Computed values

scalar-relativistic LDA predicts that a pair of neutral Li and Cs atoms in vacuum (different orbitals for different spins, lowest state found) (remark: unlike r2SCAN's) has a net number of unpaired electrons at 1.4 Å of 0.00, a net number of unpaired electrons at 1.5 Å of 0.00, a net number of unpaired electrons at 1.6 Å of 0.00, a net number of unpaired electrons at 1.8 Å of 0.00 and a net number of unpaired electrons at 2 Å of 0.00.

r2SCAN meta-GGA predicts that an O atom (bonded to 1 In and 2 Zn; to 2 In and 2 Zn without the defect; 3.34 Å from the defect) at an O vacancy (charge +2; the missing O was bonded to 3 In; nearest metals In at 2.2 Å, In at 2.4 Å, In at 2.6 Å, In at 3.2 Å and Zn at 3.3 Å) in amorphous In-Zn-O with In:Zn = 2:1 (remark: not checked against measurements; a learned potential made the glass; without the cell's charged background, about 0.2 eV higher per unit of positive charge; with the core hole its sign may differ) has an initial-state O 1s core-level shift (CLS) from the mean O binding energy in the defect-free film of 0.10 eV and an initial-state chemical shift of the O 1s XPS binding energy from the same atom's defect-free value of 0.20 eV.

LAK on r2SCAN geometries gives an O atom (neighbours Zn at 1.97 Å (which has 3 O), Zn at 2.00 Å (4 O), Zn at 2.00 Å (5 O), In at 2.29 Å (5 O); 2.99 Å from the defect) at an O vacancy holding one H (charge +1; as H on metal; the missing O was bonded to 1 In, 1 Ga and 1 Zn; nearest metals Ga at 1.8 Å, Zn at 1.9 Å, In at 2.2 Å, In at 3.5 Å and Ga at 3.5 Å) in amorphous In-Ga-Zn oxide (In:Ga:Zn = 2:1:2) (remark: such values missed their lab check; a learned potential made the glass) a nuclear quadrupole coupling constant C_Q of ¹⁷O of -3.23 MHz and an EFG tensor asymmetry of 0.62.

HSE06-D3(BJ) on r2SCAN+rVV10 geometries gives a bilayer of H-MoSTe (Te-Mo-S from the bottom) on WSe2 in AbA AcA stacking (anion positions in capital letters, lowest plane first, strained to remove the lattice mismatch) (remark: not checked against measurements) an out-of-plane potential difference (top minus bottom, in vacuum) of -1561.3 mV.

transition-state theory on rev-vdW-DF2//r2SCAN+rVV10 gives the reaction [C4H9S]* + MoCl5 → Cl* + [C4H9S]MoCl4 at a full inhibitor layer of butanethiol (bound by BuSH + OH* → C4H9S* + H2O; 3.1 per nm²), less one molecule per cell, on amorphous Ta2O5 with 4.7×10¹⁴ OH/cm² (1.27 nm² surface unit cell, gas-phase pressure of 10 Pa) (remark: not checked against measurements; one patch of a glass that a learned potential made; the slab has a lower form; with estimated vibrations) a log10 of the site-normalised net rate (s⁻¹) at 250 °C, parallel reactions not considered of 4.1, a log10 of the site-normalised net rate (s⁻¹) at 400 °C, parallel reactions not considered of 4.1 and a log10 of the site-normalised net rate (s⁻¹) at 550 °C, parallel reactions not considered of 4.0.

harmonic transition-state theory on r2SCAN+rVV10//rev-vdW-DF2 gives the reaction of adsorbed Si3H8 with adsorbed F to form adsorbed SiH3SiH2SiH2 and adsorbed HF on the Si-terminated (10-12) facet of TaSi2 (remark: the same calculation in rev-vdW-DF2 missed its lab check on barriers; a lower path, on which other bonds change too, may exist; only an estimate, as no saddle converged) a common logarithm of the rate constant of the forward reaction in s⁻¹ per site, at 200 °C and unit coverages of -7.3, a common logarithm of the rate constant of the forward reaction in s⁻¹ per site, at 300 °C and unit coverages of -3.6, a common logarithm of the rate constant of the forward reaction in s⁻¹ per site, at 400 °C and unit coverages of -1.0 and a log10(k_rev/s⁻¹) at 300 °C, per site at unit coverages of -1.0.

optB88-vdW//rev-vdW-DF2 gives the reaction Ta((CH3)3CN)(N(CH3)2)(NH3)* → Ta((CH3)3CN)(HN(CH3)2)(NH2)* on N-terminated ε-TaN(10-11) (remark: this method puts whole depositions too far uphill) a reaction energy at infinite separation of the adsorbed species of -0.15 eV.

r2SCAN+rVV10 predicts that non-polar orthorhombic HfO2 (space group Pbcn) doped with 6.25 cat.% Pb and charge-balanced by oxygen vacancies on 3.12% of oxygen sites (relaxed lattice parameters and positions (zero stress), one Hf30Pb2O62 SQS, no configurational averaging) has an average volume per cation of 36.33 Å3.

r2SCAN+rVV10//rev-vdW-DF2 gives *CH3N → *CH3 + *N over Rh(111) (remark: the same calculation in rev-vdW-DF2 missed its lab check; the slab's lower magnetic state isn't used) a forward activation barrier from the adsorbed reactant of 1.62 eV.

HSE06 on r2SCAN geometries gives an O atom (bonded to 1 In and 2 Ga; 3.18 Å from the defect) at an O vacancy holding one H (charge +1; as H on metal; the missing O was bonded to 1 In, 1 Ga and 1 Zn; nearest metals Ga at 2.0 Å, In at 2.1 Å, Zn at 2.7 Å, In at 3.1 Å and Ga at 3.4 Å) in amorphous InGaZnO4 cooled from the melt at 270 K/ps (remark: such values missed their lab check; a learned potential made the glass) a nuclear quadrupole coupling constant C_Q of ¹⁷O of 5.87 MHz.

B2GP-PLYP-D3(BJ)//ωB97X-D3(BJ) gives the gas-phase dissociative ionization e⁻ + Pd(allyl)(NH2) → Pd(allyl)⁺ + NH2 + 2 e⁻ (remark: not checked against measurements) a thermochemical threshold at 0 K of 9.27 eV.

HSE06 on r2SCAN+rVV10 geometries gives germanium-doped rocksalt GaN, dopant site fraction 18.8%, compensating cation-vacancy site fraction 6.25% (relaxed lattice parameters and positions (zero stress), one Ga36Ge9N48 SQS, no configurational averaging) (remark: not checked against measurements) a highest occupied level relative to that of the wurtzite phase, aligned at the anions of -0.51 eV and a ΔEc relative to wurtzite (anion-aligned) of -0.86 eV.